Calculated properties

With ωB97M-V//ωB97X-D3(BJ), we obtain for the gas-phase dissociative electron attachment e⁻ + Ti(OiPr)4 → Ti(OiPr)3 + OiPr⁻ (remark: not checked against measurements) a thermochemical reaction threshold ΔE(0 K) of 2.30 eV.